Compound & Space group & Theory & Hole mass (along c) [m_e] & Hole mass (along b) [m_e] \\
\hline
YbCN$_2$ & Pnma & r²SCAN & 8.4 & 13 \\